Calculated properties

Ga4SiO8 in C2/m, Al on Si's site, in the growth that favours it most
functional: r2SCAN with HSE06 band edges
remark: further charges may be stable
ΔH_f (E_F = E_VBM + E_g/2): -0.39 eV

Sr3B6O11F2 in P21, No. 4, O_F defect, Wyckoff 2a (0.34, 0.44, 0.9), at the chemical potential limit that most favors the defect
functional: r2SCAN with HSE06 band edges
ΔH_f (E_F = E_VBM + E_g/2): 0.25 eV

Zr3O3N2 in Cm, No. 8, N_O defect, Wyckoff 2a (0.55, 0, 0.01), at the chemical potential limit that most favors the defect
functional: r2SCAN with HSE06 band edges
remark: further charges may be stable
ΔH_f (E_F = E_VBM + E_g/2): 0.46 eV

MgSn2O5 in Cmcm, No. 63, Sn_Mg defect, under the most favorable growth conditions for the defect
functional: r2SCAN with HSE06 band edges
remark: further charges may be stable
ΔH_f (E_F = E_VBM + E_g/2): -1.72 eV

Sr4AlNbO8 in P21/c, No. 14, W_Nb defect, under the most favorable growth conditions for the defect
functional: r2SCAN with HSE06 band edges
ΔH_f (E_F = E_VBM + E_g/2): -0.98 eV

BaGeSi3O9 in P-6c2, No. 188, Pr_Ba defect, under the most favorable growth conditions for the defect
functional: r2SCAN with HSE06 band edges
ΔH_f (E_F = E_VBM + E_g/2): 0.88 eV

geikielite (magnesium titanate), Mg_Ti defect, under the most favorable growth conditions for the defect
functional: r2SCAN with HSE06 band edges
ΔH_f (E_F = E_VBM + E_g/2): 1.40 eV

tungsten oxytetrafluoride in I4, No. 79, Nb_W defect, under the most favorable growth conditions for the defect
functional: r2SCAN+rVV10 with HSE06 band edges
remark: further charges may be stable
ΔH_f (E_F = E_VBM + E_g/2): 2.01 eV